formula; space group; case; method; remark; result
separation of gas-phase W(PF₃) into neutral W and PF₃ fragments; -; -; ωB97M-V//ωB97X-D3(BJ); "not checked against measurements; includes a large, rough spin-orbit shift; a ground state's spin is unsure"; dissociation energy at 0 K 0.79 eV
amorphous InGaZnO4 (cooled at 3 K/ps); -; "In atom (bonded to 5 O; to 4 O without the defect; 2.59 Å from the defect) at interstitial H (charge -1; as a hydroxyl; nearest metals Ga at 2.4 Å, In at 2.5 Å, Zn at 2.6 Å, In at 2.6 Å and Ga at 3.5 Å)"; r²SCAN; "not checked against measurements; a learned potential made the glass; metals trap two of the electrons, and in HSE06 such forms are almost never as stable as charge +1; includes a lasting rearrangement of the glass; without the cell's charged background, about 0.2 eV higher per unit of positive charge; with the core hole its sign may differ"; "ΔEB(In 1s, initial state) with respect to the pristine-film In average -0.01 eV; initial-state indium 1s core-electron binding energy minus that of the same atom without the defect 0.04 eV"
W impurity at the hcp Ru (112̄1)[11̄00] symmetric tilt GB; -; on Ru sites, solute coverage 1.19 atoms/nm²; PBEsol + Landauer transport; "the same calculation in r2SCAN missed its lab check on pure metals' clean boundaries; may not be converged"; "segregation-induced change in GB specific resistance 0.037 fΩ m²; Sharvin-corrected specific resistance 0.435 fΩ m²; mean reflection coefficient for electrons 40.4 %; ballistic Landauer conductance per unit area 0.9295 ×10¹⁵ S/m²"
Cl atom elimination from SiClBr₂I upon gas-phase electron capture to leave the SiBr₂I⁻ anion; -; -; B2GP-PLYP-D3(BJ)//ωB97X-D3(BJ); not checked against measurements; thermochemical onset at 0 K 1.26 eV
HfO₄Zr; Cmmm, #65; silicon at the hafnium position, growth conditions chosen to minimise the dopant's formation energy, chemical potentials of -7.11 eV (Si) and -9.21 eV (Hf) referenced to the elements; r2SCAN with HSE06 band edges + a polaron self-interaction correction; "the host itself is unstable; the chemical potentials are unsure; not checked against measurements"; E_form at the VBM (q = +1) 1.50 eV
methylated amorphous SiO₂ with 2.8 Si-CH₃/nm² and 1.4 OH/nm² (model of SiOCH); -; "MoO2Cl2 adsorbed on a full inhibitor layer of acetic acid (bound by AcOH + OH* → C2H3O2* + H2O; 0.7 per nm²), simulation cell cross-section 1.45 nm²"; transition-state theory on optB88-vdW//r2SCAN+rVV10; "not checked against measurements; one patch of a glass that a learned potential made; the slab may have a lower form; with estimated vibrations"; "log10 of the rate constant for non-dissociative desorption in s⁻¹ at 250 °C 11.8; log10 of the rate constant for non-dissociative desorption in s⁻¹ at 400 °C 12.9"
Mo(HCl)(NH)Cl₂* on the Mo/N-terminated β-Mo₂N(001) surface; -; -; RPBE//rev-vdW-DF2; "the same calculation in rev-vdW-DF2 missed its lab check; some starts fell apart, so it may be short-lived"; reaction energy to form it from solid molybdenum and gaseous HCl, NH₃ and H₂ -1.80 eV
reaction 11 AlH3(N(CH3)3)(g) + RuF5(g) → RuAl6(s) + 5 AlF(g) + 11 N(CH3)3(g) + 33/2 H2(g); -; -; r2SCAN+rVV10//rev-vdW-DF2; this method missed its lab check, putting depositions too far uphill; "electronic reaction energy ΔEr -3.79 eV; ΔrG at 200 °C, pi = 1 bar for every gas -16.84 eV; ΔrG at 300 °C, pi = 1 bar for every gas -19.36 eV; ΔrG at 400 °C, pi = 1 bar for every gas -21.91 eV"